Formula	Symmetry	Case	Method	Result
tellurium diiodide	P42/mnm, no. 136	-	PBE+D3(BJ)	calculated bandgap 0.54 eV
germanium selenide	-	nanosheet, +1.5% biaxial strain in its plane	DFT-PBEsol	frequency of the lowest Γ-point optical mode (negative values denote imaginary frequencies) 70.81 cm⁻¹